DFT results

ScSe2 (space group #12), H_i / the study of a defect (r2SCAN, against HSE06's band edges) / defect's formation energy in mid-gap, under the growth that favours it: 1.29 eV
RbNa2Bi (space group Pmmn), interstitial Al / the study of a defect (r2SCAN+rVV10, against HSE06's band edges) / defect's formation energy in mid-gap, under the growth that favours it: 1.01 eV / interstitial's formation energy in mid-gap, from its element: 1.01 eV
B4 zinc oxide, Au_Zn / the study of a defect (r2SCAN, against HSE06's band edges) / defect's formation energy in mid-gap, under the growth that favours it: 2.90 eV
Ga7BN8 (space group #8), vanadium-on-Ga substitution / the study of a defect (r2SCAN, against HSE06's band edges) / defect's formation energy in mid-gap, under the growth that favours it: 1.09 eV
Cu2ZnGeTe4 (space group I-4), interstitial K / the study of a defect (r2SCAN, against HSE06's band edges) / defect's formation energy in mid-gap, under the growth that favours it: 2.94 eV / interstitial's formation energy in mid-gap, from its element: 0.75 eV
cinnabar-type mercury selenide, Cu_Hg / the study of a defect (r2SCAN+rVV10, against HSE06's band edges, with one trapped carrier's self-interaction removed) / defect's formation energy in mid-gap, under the growth that favours it: 0.59 eV
wurtzite indium antimonide, Ga_i / the study of a defect (r2SCAN+rVV10, against HSE06's band edges) / defect's formation energy in mid-gap, under the growth that favours it: 0.88 eV / interstitial's formation energy in mid-gap, from its element: 0.84 eV
GaCdCuS3 (space group #8), P_S / the study of a defect (r2SCAN, against HSE06's band edges) / defect's formation energy in mid-gap, under the growth that favours it: 0.83 eV / defect's formation energy in mid-gap on its cheapest site, under the growth that favours it: 0.39 eV